SH⁻ + P(SH) fragmentation channel in DEA to gaseous P(SH)$_{2}$; CCSD(T)//ωB97X-D3(BJ) (remark: not checked against measurements; a ground state's spin is unsure); thermochemical threshold at 0 K 0.44 eV
gas-phase dissociative electron attachment e⁻ + SnMe(OMe) → SnMe + OCH3⁻; r2SCAN-D4//ωB97X-D3(BJ) (remark: not checked against measurements); thermochemical threshold at 0 K 1.84 eV
SnBr$_{2}$⁻ formation by electron attachment to gas-phase SnBr$_{2}$I with loss of a neutral iodine atom; CCSD(T)//ωB97X-D3(BJ) (remark: not checked against measurements); thermochemical threshold at 0 K -0.95 eV
gas-phase DEA pathway of TiF$_{2}$(OH)$_{2}$ with TiF$_{2}$(OH)⁻ as the ionic fragment and OH as the neutral fragment; r2SCAN-D4//ωB97X-D3(BJ) (remark: not checked against measurements); thermochemical threshold at 0 K 4.15 eV
the gas-phase dissociative ionization e⁻ + RuCl2(CO)2 → RuCl2(CO)⁺ + CO + 2 e⁻; ωB97M-V//ωB97X-D3(BJ) (remark: not checked against measurements; a ground state's spin is unsure); thermochemical threshold at 0 K 10.67 eV
dissociative electron capture by BiI to give Bi + I⁻ in the gas phase; ωB97M-V//ωB97X-D3(BJ) (remark: not checked against measurements); thermochemical threshold at 0 K -0.86 eV
gas-phase dissociative ionization e⁻ + Nb(NtBu)H2 → NbH2⁺ (rearranged) + NtBu + 2 e⁻; r2SCAN-D4//ωB97X-D3(BJ) (remark: not checked against measurements); thermochemical threshold at 0 K 12.73 eV
gas-phase dissociative ionization e⁻ + SiHEt2 → SiHEt⁺ + C2H5 + 2 e⁻; CCSD(T)//ωB97X-D3(BJ) (remark: not checked against measurements); thermochemical threshold at 0 K 10.68 eV
the gas-phase dissociative electron attachment e⁻ + IrCp(NMe3) → Ir(NMe3) + Cp⁻; r2SCAN-D4//ωB97X-D3(BJ) (remark: not checked against measurements); thermochemical threshold at 0 K 1.79 eV
gas-phase dissociative ionization e⁻ + MeCH=NH → CH2CHNH + H⁺ + 2 e⁻, parent molecule: ethanimine; r2SCAN-D4//ωB97X-D3(BJ); thermochemical threshold at 0 K 17.25 eV
reaction CrOBr(g) + e⁻ → CrO(g) + Br⁻(g); PBE0-D3(BJ)//ωB97X-D3(BJ) (remark: not checked against measurements); thermochemical threshold at 0 K 0.39 eV
gas-phase dissociative electron attachment e⁻ + RhMe(CO)3 → RhMe(CO)2⁻ + CO; B2GP-PLYP-D3(BJ)//ωB97X-D3(BJ) (remark: not checked against measurements); thermochemical threshold at 0 K 0.05 eV
reaction InCl$_{2}$(NH$_{3}$)(g) + e⁻ → InCl(NH$_{3}$)(g) + Cl⁻(g); ωB97M-V//ωB97X-D3(BJ) (remark: not checked against measurements); thermochemical threshold at 0 K -1.25 eV
gas-phase DI channel e⁻ + RuF2(CO)4 → 2e⁻ + RuF(CO)4⁺ + F; PBE0-D3(BJ)//ωB97X-D3(BJ) (remark: not checked against measurements); thermochemical threshold at 0 K 11.38 eV
gas-phase dissociative electron attachment e⁻ + Hf(NMe2)2(OiPr) → Hf(NMe2)2 + OiPr⁻; ωB97M-V//ωB97X-D3(BJ) (remark: not checked against measurements); thermochemical threshold at 0 K 3.22 eV
Rh(CO)⁻ formation by electron attachment to gas-phase RhBr(CO) with loss of a neutral bromine atom; r2SCAN-D4//ωB97X-D3(BJ) (remark: not checked against measurements); thermochemical threshold at 0 K 1.61 eV